{"compound": "OH-terminated a-SiO2, 4.1 OH/nm²", "system": "etch step (*O)2Si(OH)2 + H2O(g) → (*O)Si(OH)3 + *OH (H2O breaking the Si-O back bond, with a neighbouring group of the surface as the proton's relay), initial Si site coordination: 4 O at 1.60/1.63/1.64/1.64 Å, A_cell = 1.45 nm²", "method": "ωB97M-V//r²SCAN+rVV10 with a CCSD(T) cluster correction", "remark": "not checked against measurements; one patch of a glass that a learned potential made; one site of one small amorphous model; the surface is metastable, as it has a lower form", "initial-state adsorption energy E_ads (negative values indicate binding) [eV]": -0.62, "reaction energy with the separated reactants as the zero of energy [eV]": -0.14}
{"compound": "Si(100)(2×1)-Br, one Br atop each dimer atom", "system": "etch step (*Si)2SiBr2 + HBr(g) → (*Si)SiBr3 + *SiH (HBr breaking the Si-Si back bond; once the site has reacted with 1 Br2), cell area 1.18 nm²", "method": "rev-vdW-DF2//r²SCAN+rVV10", "remark": "not checked against measurements; includes the strain of a crowded layer; one ligand starts as a bridge to another atom", "initial-state adsorption energy E_ads (negative values indicate binding) [eV]": -0.22}